optB86b-vdW predicts that CaGaLuSi (Amm2, #38) (at the lattice parameters of CaLaGaSi) has a near-Fermi-level density of states (DOS, window half-width ≈ 0.2 eV) of 0.696 states/eV per atom.

WC predicts that MgNiSc (I4mm, #107) has a near-Fermi-level density of states (DOS, window half-width ≈ 0.2 eV) of 0.620 states/eV per atom and an average vF of 4.352 10⁵ m/s.

LDA (VWN)+SOC gives NbPt3 (P4/mmm) a near-Fermi-level density of states (DOS, window half-width ≈ 0.2 eV) of 0.846 states/eV per atom and an average vF of 4.853 10⁵ m/s.

r2SCAN meta-GGA gives Fe2NiPd (Cmmm) (on the lattice of Fe2PtPd) a near-Fermi-level density of states (DOS, window half-width ≈ 0.2 eV) of 0.722 states/eV per atom, an average vF of 4.105 10⁵ m/s, a spin polarisation near the Fermi level of -65.49 % and a largest atomic spin magnetic moment of 3.265 μ_B.